Calculated properties

With r2SCAN, we obtain for ordered CuGa₀.₅Al₀.₅S₂ (I4̄, no. 82) a total magnetic moment per atom of 0.0 μB/atom.
With PBE, we obtain for Mo1 O4 Ru1 Sn3 (R3m, no. 160) a total magnetic moment per atom of 0.0 μB/atom.
Calculations on Ge1 Nb1 Te1 (Immm, no. 71) with r2SCAN yield a total magnetic moment per atom of 0.0 μB/atom.
Calculations on Cu1 In1 P2 Se6 (R3, no. 146) with HSE06+D3 yield a total magnetic moment per atom of 0.0 μB/atom.
Calculations on H1 Nb3 Rh1 (P4₂/mmc, no. 131) with r²SCAN+rVV10 yield a total magnetic moment per atom of 0.0 μB/atom.
Calculations on half-Heusler HfIrAs with r²SCAN+rVV10 yield a total magnetic moment per atom of 0.0 μB/atom.
Calculations on Ge3 In1 Si6 (I4̄m2, no. 119) with PBEsol yield a total magnetic moment per atom of 0.0 μB/atom.
Calculations on Cs2 S2 Te1 (Imm2, no. 44) with r2SCAN yield a total magnetic moment per atom of 0.0 μB/atom.
Calculations on Mg2In (P-62m) with r2SCAN yield a total magnetic moment per atom of 0.0 μB/atom.
With r2SCAN, we obtain for Os1 Sc1 Tc1 W1 (F4̄3m, no. 216) a total magnetic moment per atom of 0.0 μB/atom.
Calculations on F5 K5 O6 Ti3 (P2₁/m, no. 11) with r²SCAN+rVV10 yield a total magnetic moment per atom of 0.0 μB/atom.
Calculations on O8 S2 Zr1 (P3̄m1, no. 164) with r2SCAN yield a total magnetic moment per atom of 0.0 μB/atom.
Calculations on Cs2BaSiO4 (P21/m) with r2SCAN yield a total magnetic moment per atom of 0.0 μB/atom.
With r2SCAN, we obtain for K4 Sn5 (I4mm, no. 107) a total magnetic moment per atom of 0.0 μB/atom.
With r2SCAN, we obtain for Ag1 Na1 O4 W1 (P2₁, no. 4) a total magnetic moment per atom of 0.0 μB/atom.
Calculations on O3 Si1 Zn1 (R3̄c, no. 167) with HSE06 yield a total magnetic moment per atom of 0.0 μB/atom.
With r2SCAN, we obtain for Ba2 O5 Pd1 Sr2 (Immm, no. 71) a total magnetic moment per atom of 0.0 μB/atom.
With PBE, we obtain for Cl3 Li6 P1 (P3m1, no. 156) a total magnetic moment per atom of 0.0 μB/atom.
Calculations on phosgenite (Pb₂(CO₃)Cl₂) with r²SCAN+rVV10 yield a total magnetic moment per atom of 0.0 μB/atom.
Calculations on Co1 K1 O2 (P4/nmm, no. 129) with r²SCAN+U (remark: the magnetic order is undecided) yield a total magnetic moment per atom of 0.0 μB/atom.
Calculations on Cl1 Se2 Tl5 (I4/mcm, no. 140) with r²SCAN+rVV10 yield a total magnetic moment per atom of 0.0 μB/atom.
Calculations on C1 K1 N1 S1 (Ima2, no. 46) with r2SCAN yield a total magnetic moment per atom of 0.0 μB/atom.
With r²SCAN+rVV10, we obtain for NaZr2Te6 (Pmm2) a total magnetic moment per atom of 0.0 μB/atom.
With r2SCAN, we obtain for VMnCo3Sn (C2/m) a total magnetic moment per atom of 1.2 μB/atom.